DFT results

[r2SCAN+rVV10] amorphous Si3N4 with 4.3 NH2 and 4.3 NH per nm², reaction N-H* + HfCp(NMe2)3 → N-Hf(C5H5)(NMe2)2* + HNMe2 (HfCp(NMe2)3 = (cyclopentadienyl)tris(dimethylamido)hafnium) at a full inhibitor layer of trichloro(propyl)silane (bound by Si(nPr)Cl3 + H* → SiC3H7Cl2* + HCl; 2.6 per nm²), less one molecule per cell,, 1.16 nm² cell (remark: one patch of a glass that a learned potential made; the slab has a lower form): smaller reactive H-N separation at the transition state = 1.04 Å, max of the two reacting H-N distances at the TS = 1.78 Å, smaller reactive Hf-N separation at the transition state = 2.32 Å, max of the two reacting Hf-N distances at the TS = 2.80 Å